1. Ga8CoY2 (P4/mmm), r²SCAN geometry: PBEsol + Boltzmann transport with a constant mean free path (remark: not checked against measurements) Δρ_⊥/ρ_0 (orbital, averaged over three axes, Bλ = 100 T·nm) 2.7 %, Δρ_⊥/ρ_0 (orbital, averaged over three axes, Bλ = 1000 T·nm) 57 %, orbital LMR at B × MFP = 100 T nm (mean of three axes) 1.3 %, orbital LMR at B × MFP = 1000 T nm (mean of three axes) 19 %
2. Cu4KAs2 (R-3m), r²SCAN geometry: LAK + Boltzmann transport with a constant mean free path (remark: not checked against measurements) Δρ_⊥/ρ_0 (orbital, averaged over three axes, Bλ = 100 T·nm) 1.1 %, Δρ_⊥/ρ_0 (orbital, averaged over three axes, Bλ = 1000 T·nm) 42 %, orbital LMR at B × MFP = 100 T nm (mean of three axes) 1.0 %, orbital LMR at B × MFP = 1000 T nm (mean of three axes) 17 %
3. Pd2B (Pnnm), r2SCAN structure, axes c < a < b: r2SCAN + spin-orbit coupling + Boltzmann transport with a constant mean free path (remark: not checked against measurements) Δρ_⊥/ρ_0 (orbital, averaged over three axes, Bλ = 100 T·nm) 0.68 %, Δρ_⊥/ρ_0 (orbital, averaged over three axes, Bλ = 1000 T·nm) 20 %, orbital LMR at B × MFP = 100 T nm (mean of three axes) 0.15 %, orbital LMR at B × MFP = 1000 T nm (mean of three axes) 5.6 %
4. PdBaSb2 (Cmcm), after r2SCAN structural relaxation, unit cell with a < c < b: r2SCAN + spin-orbit coupling + Boltzmann transport with a constant mean free path (remark: not checked against measurements; without dispersion, so weakly bound layers or chains may lie too far apart) Δρ_⊥/ρ_0 (orbital, averaged over three axes, Bλ = 100 T·nm) 3.0 %, Δρ_⊥/ρ_0 (orbital, averaged over three axes, Bλ = 1000 T·nm) 62 %, orbital LMR at B × MFP = 100 T nm (mean of three axes) 1.3 %, orbital LMR at B × MFP = 1000 T nm (mean of three axes) 22 %
5. ζ′-SnAu5, r²SCAN geometry: PBEsol + Boltzmann transport with a constant mean free path (remark: not checked against measurements) Δρ_⊥/ρ_0 (orbital, averaged over three axes, Bλ = 100 T·nm) 2.4 %, Δρ_⊥/ρ_0 (orbital, averaged over three axes, Bλ = 1000 T·nm) 54 %, orbital LMR at B × MFP = 100 T nm (mean of three axes) 1.3 %, orbital LMR at B × MFP = 1000 T nm (mean of three axes) 33 %
6. cubic Sn3Y, r²SCAN geometry: PBEsol + Boltzmann transport with a constant mean free path (remark: not checked against measurements) Δρ_⊥/ρ_0 (orbital, averaged over three axes, Bλ = 100 T·nm) 2.6 %, Δρ_⊥/ρ_0 (orbital, averaged over three axes, Bλ = 1000 T·nm) 53 %, orbital LMR at B × MFP = 100 T nm (mean of three axes) 1.9 %, orbital LMR at B × MFP = 1000 T nm (mean of three axes) 28 %
7. half-Heusler BiNiZr, r²SCAN geometry: LAK + Boltzmann transport with a constant mean free path (remark: not checked against measurements) Δρ_⊥/ρ_0 (orbital, averaged over three axes, Bλ = 100 T·nm) 0.47 %, Δρ_⊥/ρ_0 (orbital, averaged over three axes, Bλ = 1000 T·nm) 10 %, orbital LMR at B × MFP = 100 T nm (mean of three axes) 0.35 %, orbital LMR at B × MFP = 1000 T nm (mean of three axes) 5.9 %
8. PtTe (R-3m), r²SCAN geometry: r2SCAN + Boltzmann transport with a constant mean free path (remark: not checked against measurements; without dispersion, so weakly bound layers or chains may lie too far apart) Δρ_⊥/ρ_0 (orbital, averaged over three axes, Bλ = 100 T·nm) 0.74 %, Δρ_⊥/ρ_0 (orbital, averaged over three axes, Bλ = 1000 T·nm) 25 %, orbital LMR at B × MFP = 100 T nm (mean of three axes) 0.58 %, orbital LMR at B × MFP = 1000 T nm (mean of three axes) 22 %
9. hcp Cd, r²SCAN geometry: r2SCAN + Boltzmann transport with a constant mean free path (remark: not checked against measurements) Δρ_⊥/ρ_0 (orbital, averaged over three axes, Bλ = 100 T·nm) 1.8 %, Δρ_⊥/ρ_0 (orbital, averaged over three axes, Bλ = 1000 T·nm) 36 %, orbital LMR at B × MFP = 100 T nm (mean of three axes) 0.49 %, orbital LMR at B × MFP = 1000 T nm (mean of three axes) 11 %
10. Al3Zr5C (P6_3/mcm), r²SCAN geometry: r2SCAN + spin-orbit coupling + Boltzmann transport with a constant mean free path (remark: not checked against measurements) Δρ_⊥/ρ_0 (orbital, averaged over three axes, Bλ = 100 T·nm) 3.0 %, Δρ_⊥/ρ_0 (orbital, averaged over three axes, Bλ = 1000 T·nm) 67 %, orbital LMR at B × MFP = 100 T nm (mean of three axes) 1.8 %, orbital LMR at B × MFP = 1000 T nm (mean of three axes) 33 %
11. B31 RhGe, r2SCAN-optimized geometry with lattice parameters b < a < c: PBEsol + Boltzmann transport with a constant mean free path (remark: not checked against measurements) Δρ_⊥/ρ_0 (orbital, averaged over three axes, Bλ = 100 T·nm) 1.2 %, Δρ_⊥/ρ_0 (orbital, averaged over three axes, Bλ = 1000 T·nm) 37 %, orbital LMR at B × MFP = 100 T nm (mean of three axes) 0.83 %, orbital LMR at B × MFP = 1000 T nm (mean of three axes) 29 %
12. B2 MgY, r²SCAN geometry: r2SCAN + spin-orbit coupling + Boltzmann transport with a constant mean free path (remark: not checked against measurements) Δρ_⊥/ρ_0 (orbital, averaged over three axes, Bλ = 100 T·nm) 0.70 %, Δρ_⊥/ρ_0 (orbital, averaged over three axes, Bλ = 1000 T·nm) 14 %, orbital LMR at B × MFP = 100 T nm (mean of three axes) 0.34 %, orbital LMR at B × MFP = 1000 T nm (mean of three axes) 7.2 %
13. InPdCa (Pnma), r2SCAN-optimized geometry with lattice parameters b < a < c: r2SCAN + Boltzmann transport with a constant mean free path (remark: not checked against measurements) Δρ_⊥/ρ_0 (orbital, averaged over three axes, Bλ = 100 T·nm) 3.3 %, Δρ_⊥/ρ_0 (orbital, averaged over three axes, Bλ = 1000 T·nm) 66 %, orbital LMR at B × MFP = 100 T nm (mean of three axes) 1.7 %, orbital LMR at B × MFP = 1000 T nm (mean of three axes) 26 %
14. ε-HfH2 (I4/mmm), r²SCAN geometry: HSE06 + Boltzmann transport with a constant mean free path (remark: not checked against measurements) Δρ_⊥/ρ_0 (orbital, averaged over three axes, Bλ = 100 T·nm) 1.5 %, Δρ_⊥/ρ_0 (orbital, averaged over three axes, Bλ = 1000 T·nm) 70 %, orbital LMR at B × MFP = 100 T nm (mean of three axes) 0.75 %, orbital LMR at B × MFP = 1000 T nm (mean of three axes) 23 %
15. β-WP2, after r2SCAN structural relaxation, unit cell with a < c < b: HSE06 + Boltzmann transport with a constant mean free path (remark: not checked against measurements) Δρ_⊥/ρ_0 (orbital, averaged over three axes, Bλ = 100 T·nm) 0.64 %, Δρ_⊥/ρ_0 (orbital, averaged over three axes, Bλ = 1000 T·nm) 35 %, orbital LMR at B × MFP = 100 T nm (mean of three axes) 0.11 %, orbital LMR at B × MFP = 1000 T nm (mean of three axes) 5.5 %
16. AlAg2Li (Fm-3m), r²SCAN geometry: LAK + Boltzmann transport with a constant mean free path (remark: not checked against measurements) Δρ_⊥/ρ_0 (orbital, averaged over three axes, Bλ = 100 T·nm) 0.56 %, Δρ_⊥/ρ_0 (orbital, averaged over three axes, Bλ = 1000 T·nm) 18 %, orbital LMR at B × MFP = 100 T nm (mean of three axes) 0.20 %, orbital LMR at B × MFP = 1000 T nm (mean of three axes) 7.9 %